First-principles data

[r²SCAN+D3(BJ)] ScRhBr6 (C2): formation enthalpy = -1.46 eV atom⁻¹
[DD-RSH-CAM] Sc3Ga5N8 (P3m1), in the Ga5Al3N8 lattice: calculated bandgap = 4.69 eV
[HSE06+D3] TiZr2Se3H3I3 (Cm): mean nearest-neighbour (NN) distance of zirconium for a coordination number of 3 = 2.119 Å, mean nearest-neighbour (NN) distance of titanium for a coordination number of 3 = 2.014 Å
[PET-MAD-S 1.6 (machine-learned potential)] BaSn2S3 (P-3m1): bulk modulus K = 48 GPa
[DFT-PBEsol] Sc4Nb4Sn3Ge (I4mm): DOS within ~0.4 eV of E_F = 0.794 states/eV per atom
[HSE03] CoW2Ta3 (P4/mmm): calculated bandgap = 0.00 eV
[HISS] 2H-NbSe2 (P63/mmc), +3% biaxial strain in the (0001) plane: DOS within ~0.2 eV of E_F = 0.835 states/eV per atom
[r²SCAN+D3(BJ)] Hg8S5Te3 (P3m1): volume = 28.9 Å³ per atom
[DFT-r2SCAN] GaIrTiMg (F-43m) (remark: without LO-TO splitting): maximum zone-center phonon frequency (no LO-TO splitting) = 341 1/cm
[SevenNet-0 (machine-learned potential)] OsSc2Mg3 (P4/mmm): volume = 20.7 Å³ per atom
[DSH] Mg4SSe3 (Pm-3m), -1.6% [110] uniaxial strain: calculated smallest direct gap = 3.020 eV
[rVV10] IBrCl2 (Cm): volume = 33.7 Å³ per atom
[DFT-PBEsol] RhCoW2 (Pmm2): bulk modulus K = 311 GPa
[DFT-PBEsol] GaIn3AsSb3 (R3m): calculated bandgap = 0.00 eV
[PET-MAD-S 1.6 (machine-learned potential)] Ga3Al2N2Sb3 (I-4m2): second-order elastic constant C11 = 69.21 GPa, second-order elastic constant C12 = 88.08 GPa, second-order elastic constant C13 = 70.15 GPa, second-order elastic constant C33 = 106.8 GPa, second-order elastic constant C44 = 23.56 GPa
[TM] CdSnS2 (C2) (remark: doubtful: it relaxed to a cell whose proportions differ from the given one's by over 8%): volume = 22.0 Å³ per atom